Simulation summary

## Na2ZnS2 [Ibam]
r2SCAN+rVV10 results
formation energy per atom: -1.17 eV atom⁻¹

## Zn2(PO4)(OH) [P-1]
r2SCAN+D4 results
formation energy per atom: -1.95 eV atom⁻¹

## Cs2Zn3TeS3 [Cc]
r2SCAN+rVV10 results
formation energy per atom: -1.08 eV atom⁻¹

## TaNiAl [Pnma]
r2SCAN results
formation energy per atom: -0.34 eV atom⁻¹